Crystal; Symmetry; Theory; Closest Se–O contact distance [Å]; Closest Cu–O contact distance [Å]; Closest Mn–O contact distance [Å]
Cu3Mn(SeO3)4; P-1, No. 2; r²SCAN+U; 1.70; 1.91; 2.04